Simulation summary

Crystal	Symmetry	Functional	Result
Mn3Cr2Ti(PO4)6	P1	r2SCAN+U	hole mass (at 7° from [1−1−1]) 31 m_e
Ag5BiF8	I-4	DFT (r2SCAN)	hole mass (in the ab plane) 11 m_e; hole mass (along c) 20 m_e
V3SeBr7	Cm	r2SCAN+U+rVV10	hole mass (at 15° from c) 2.4 m_e; hole mass (at 15° from the normal to the bc plane) 4.1 m_e; hole mass (along b) 28 m_e
P2TeO7	P-1	DFT (r2SCAN)	hole mass (at 8° from [1−11]) 1.6 m_e; hole mass (at 22° from the normal to the bc plane) 6.8 m_e; hole mass (at 19° from [011]) 16 m_e
Nd2ZnMnO6	C2/m	r2SCAN+U	hole mass (along b) 0.73 m_e; hole mass (at 5° from c) 0.99 m_e; hole mass (at 5° from the normal to the bc plane) 22 m_e
Ba3Ca4Sn4	Immm	DFT (r2SCAN)	hole mass (along a) 0.39 m_e; hole mass (along b) 0.96 m_e
ZrHTeCl	R3m	r2SCAN+rVV10	hole mass (in the ab plane) 0.70 m_e; hole mass (along c) 2.0 m_e
KAgHfSe2S	P21/m	r2SCAN+rVV10	hole mass (along b) 0.28 m_e; hole mass (along [101]) 1.3 m_e; hole mass (at 15° from [10−1]) 9.4 m_e
Ba2YO3Br	P4/nmm	DFT (r2SCAN)	hole mass (in the ab plane) 1.2 m_e; hole mass (along c) 26 m_e
Rb6BrCl2F3	C2/m	r2SCAN+rVV10	hole mass (along b) 0.99 m_e
K3TlMn2Br8	P-3m1	r2SCAN+U+rVV10	hole mass (in the ab plane) 3.2 m_e; hole mass (along c) 22 m_e
Po2Se	P63mc	r2SCAN+rVV10	hole mass (in the ab plane) 0.38 m_e; hole mass (along c) 0.22 m_e
PbSb2O6-type strontium metaantimonate	P-31m	DFT (r2SCAN)	hole mass (in the ab plane) 8.2 m_e; hole mass (along c) 3.1 m_e
Mn2RhS4	P4122	DFT (r2SCAN)	hole mass (in the ab plane) 4.8 m_e; hole mass (along c) 9.9 m_e
Cs2CuAsO4	P21/m	DFT (r2SCAN)	hole mass (along b) 0.67 m_e
SrGeV2O8	C2/c	DFT (r2SCAN)	hole mass (along b) 1.7 m_e; hole mass (at 9° from c) 12 m_e; hole mass (at 9° from the normal to the bc plane) 27 m_e
Ra2SrS3	P-3m1	r2SCAN+rVV10	hole mass (in the ab plane) 1.2 m_e; hole mass (along c) 1.2 m_e
AuNp(PO4)2	P-1	DFT (r2SCAN)	hole mass (at 24° from [10−1]) 11 m_e; hole mass (at 3° from [101]) 32 m_e; hole mass (at 3° from the normal to the ac plane) 42 m_e
Rb3AcPu2Te6	C2/m	r2SCAN+rVV10	hole mass (at 6° from a) 0.24 m_e; hole mass (along b) 0.80 m_e; hole mass (at 6° from the normal to the ab plane) 2.6 m_e
CoC8O4F4·4H2O	P-1	r2SCAN+U+rVV10	hole mass (at 13° from [11−1]) 12 m_e; hole mass (at 21° from [1−11]) 36 m_e
C19H24Cl2N2O9	P1	r2SCAN+rVV10	hole mass (at 2° from a) 4.6 m_e; hole mass (at 24° from the normal to the ac plane) 41 m_e; hole mass (at 12° from [01−1]) 48 m_e
Cs6OS2	P21/c	r2SCAN+rVV10	hole mass (at 11° from a) 2.8 m_e; hole mass (at 11° from the normal to the ab plane) 4.1 m_e; hole mass (along b) 4.6 m_e
NH4CH2O2N	Ibam	r2SCAN+rVV10	hole mass (along b) 4.9 m_e; hole mass (along a) 27 m_e; hole mass (along c) 28 m_e
germanous oxide	Pbcm	r2SCAN+rVV10	hole mass (along a) 0.93 m_e; hole mass (along b) 3.1 m_e; hole mass (along c) 3.6 m_e
SrGeSeO6	P312	DFT (r2SCAN)	hole mass (in the ab plane) 8.8 m_e; hole mass (along c) 6.8 m_e
Zn2CrTa2O8	C2/c	r2SCAN+U	hole mass (along b) 7.3 m_e; hole mass (at 15° from [10−1]) 33 m_e
MnSn2(BO3)2	C2/m	r2SCAN+U+rVV10	hole mass (along a) 2.4 m_e; hole mass (along b) 4.8 m_e; hole mass (normal to the ab plane) 10 m_e
Cs2PdRh2S4	Fmmm	r2SCAN+rVV10	hole mass (along a) 1.1 m_e; hole mass (along b) 2.0 m_e
OsSbS	P21/c	DFT (r2SCAN)	hole mass (along b) 0.63 m_e; hole mass (at 9° from a) 0.94 m_e; hole mass (at 9° from the normal to the ab plane) 1.7 m_e
CdMnIn2Cl6	R-3	r2SCAN+U+rVV10	hole mass (in the ab plane) 3.8 m_e; hole mass (along c) 1.1 m_e
BaCdZn2F8	P-1	DFT (r2SCAN)	hole mass (at 30° from a) 4.5 m_e; hole mass (at 26° from the normal to the ac plane) 10 m_e; hole mass (along [1−11]) 37 m_e
CoReO4	Cmmm	r2SCAN+U	hole mass (along c) 0.66 m_e; hole mass (along b) 1.2 m_e